DFT results

With DFT (r2SCAN), we obtain for A15 V3Co a Fermi velocity (RMS average) of 3.52 10⁵ m/s, a Drude plasma frequency for E ∥ a of 3.56 eV, a b-axis plasma energy ħω_p of 3.56 eV and an intraband plasma frequency for c-axis polarisation of 3.56 eV.
With DFT (r2SCAN), we obtain for Co8Ge [I4/mmm, tetragonal] a Fermi velocity (RMS average) of 4.25 10⁵ m/s, a Drude plasma frequency for E ∥ a of 4.75 eV, a b-axis plasma energy ħω_p of 4.75 eV and an intraband plasma frequency for c-axis polarisation of 5.73 eV.
With DFT (r2SCAN), we obtain for ScNiGa2 [Cmcm, orthorhombic] a Fermi velocity (RMS average) of 5.13 10⁵ m/s, a Drude plasma frequency for E ∥ a of 4.91 eV, a b-axis plasma energy ħω_p of 3.97 eV and an intraband plasma frequency for c-axis polarisation of 3.35 eV.
With DFT (r2SCAN), we obtain for AuGe2 [Pnnm, orthorhombic] a Fermi velocity (RMS average) of 10.09 10⁵ m/s, a Drude plasma frequency for E ∥ a of 6.24 eV, a b-axis plasma energy ħω_p of 3.82 eV and an intraband plasma frequency for c-axis polarisation of 6.72 eV.
With DFT (r2SCAN), we obtain for Bi3Te2S2 [C2/m] a Fermi velocity (RMS average) of 5.33 10⁵ m/s, a Drude plasma frequency for E ∥ a of 2.55 eV, a b-axis plasma energy ħω_p of 4.00 eV and an intraband plasma frequency for c-axis polarisation of 1.52 eV.
With DFT (r2SCAN), we obtain for Ca2Cu6P5 [I4/mmm, tetragonal] a Fermi velocity (RMS average) of 5.53 10⁵ m/s, a Drude plasma frequency for E ∥ a of 3.40 eV, a b-axis plasma energy ħω_p of 3.40 eV and an intraband plasma frequency for c-axis polarisation of 2.17 eV.
With DFT (r2SCAN), we obtain for BaCu4As2 [R-3m, rhombohedral] a Fermi velocity (RMS average) of 5.41 10⁵ m/s, a Drude plasma frequency for E ∥ a of 2.88 eV, a b-axis plasma energy ħω_p of 2.88 eV and an intraband plasma frequency for c-axis polarisation of 2.57 eV.
With DFT (r2SCAN), we obtain for Hf3SiC [Cmcm, orthorhombic] a Fermi velocity (RMS average) of 4.66 10⁵ m/s, a Drude plasma frequency for E ∥ a of 5.28 eV, a b-axis plasma energy ħω_p of 3.21 eV and an intraband plasma frequency for c-axis polarisation of 3.29 eV.